1. GaSb containing 10^19.27 Zn atoms/cm³, grown at 400 °C and anion richness 0.65 (0 = anion-poor, 1 = anion-rich): HSE (33% exact exchange) defect energies in mass action log10 of the holes per cm³ 19.27, log10 of the compensating charge per cm³ 12.29, log10 of the solubility per cm³ 20.28, supersaturation -0.395 eV
2. Ra2SrTeO6 in Fm-3m: r2SCAN static permittivity 17.4
3. BaSrPtAl in P3m1: r2SCAN+rVV10 net moment 0.00 μB/atom
4. BaAu (100) in Fm-3m: PBE work function 2.53 eV
5. Al2TeO6 in P42/mnm: r2SCAN density 5.32 g/cm³, energy above competing phases -128 meV/atom, cohesive energy 5.32 eV/atom
6. PbLu3V4O16 in I-42d: r2SCAN net moment 0.04 μB/atom
7. thallous oxide (Tl2O) in P-3m1: r2SCAN+rVV10 barrier to sliding 2.05 meV/Å², barrier to sliding, at the harder gap if there are two 2.05 meV/Å²
8. ScTi10As12 in P3m1: r2SCAN volume 18.0 Å³/atom
9. Si: silicon with 2 B and 1 F added, and 1 Si removed, in charge state −1, structure 96be7a: PBEsol energy from the start -1.49 eV
10. Li2CeAs2 in P-3m1, (0001) surface: r2SCAN+rVV10 ionization energy 3.82 eV
11. NaSi2H in P3m1: r2SCAN+rVV10 net moment 0.00 μB/atom
12. sodium chlorostannate (Na2SnCl6) in R3: r2SCAN mean electron mass 1.33 m_e
13. H–Si–S–Si–Br dimer structure under −2% strain: r2SCAN ΔSCF with a full core hole Si 2p shift of the right atom 1.24 eV
14. BeGa2Se4 (100) in I-4: HSE06, with the vacuum from r2SCAN ionisation energy by HSE06 6.90 eV, electron affinity by HSE06 4.08 eV
15. PdTh2N2 (103) in I4/mmm: r2SCAN surface energy 0.82 J/m2
16. MgPtAl in P4/nmm: r2SCAN net moment 0.00 μB/atom